| Compound | Theory | Remark | Ideal work of separation [J/m2] |
|---|---|---|---|
| ferroelectric orthorhombic HfO2 (100) with an A15 Nb3Au (100) overlayer | r²SCAN+rVV10 | this method failed a lab check: work of separation | 2.52 |